{"formula": "MgPd8Au2", "sg": "C2/m, no. 12", "xc": "HSE06", "theoretical band gap [eV]": 0.00}
{"formula": "Na3Cr(CO3)(PO4)", "sg": "P21/m", "xc": "HSE06", "theoretical band gap [eV]": 3.83}
{"formula": "Ca2Au8Sn", "sg": "C2/m, no. 12", "xc": "HSE06", "theoretical band gap [eV]": 0.00}
{"formula": "RbAgTe", "sg": "Pmma", "xc": "HSE06", "theoretical band gap [eV]": 1.93}
{"formula": "Ba5BiSbO2", "sg": "P4/mmm, no. 123", "xc": "HSE06", "theoretical band gap [eV]": 0.82}
{"formula": "cesium enneachlorodithallate(III)", "sg": "R-3c, no. 167", "xc": "HSE06", "theoretical band gap [eV]": 3.38}
{"formula": "C6H8ClN3O5", "sg": "P-1, no. 2", "xc": "r²SCAN+rVV10", "theoretical band gap [eV]": 3.39}
{"formula": "Rb2BiPuTe4", "sg": "P2/m", "xc": "HSE06", "theoretical band gap [eV]": 1.69}
{"formula": "K2NaGdCl6", "sg": "Fm-3m, no. 225", "xc": "r²SCAN+rVV10", "theoretical band gap [eV]": 4.48}
{"formula": "C15H15IN2O4", "sg": "Cc, no. 9", "xc": "HSE06", "theoretical band gap [eV]": 3.32}
{"formula": "La2ICl5", "sg": "Pm, no. 6", "xc": "HSE06", "theoretical band gap [eV]": 4.69}
{"formula": "Sr4Nb2O9", "sg": "P-1", "xc": "HSE06", "theoretical band gap [eV]": 3.04}